Calculated properties

Within HSE06, Cr₂LaSi₂ (I4/mmm) (remark: not the ground state; doubtful: it includes the strain energy of another functional's geometry) is found to have an E_form of -0.37 eV/atom.